Simulation summary

hexagonal Ti2RhPtGa2 (space group P-6m2) by SevenNet-l3i5 (machine-learned potential) => C44 15.10 GPa, polycrystalline Poisson's ratio ν (Hill average) 0.434, isotropic aggregate VP 4.592 km s⁻¹, polycrystalline shear wave velocity 1.569 km s⁻¹, elastic Debye temperature θD 213.7 K
orthorhombic MoRhCu (space group Imm2) by DFT (PBEsol) => lowest zone-centre optic mode frequency (negative when imaginary) 153.6 cm-1
TaTi2SiC4 (space group P3m1), -1.6% uniaxial strain along [0001] by MACE-MPA-0 (machine-learned potential) (remark: without LO-TO splitting) => highest optical phonon frequency at Γ 596 cm-1
tetragonal MgCdS2 (space group P4/mmm) by HSEsol (remark: without LO-TO splitting) => highest optical phonon frequency at Γ 283 cm-1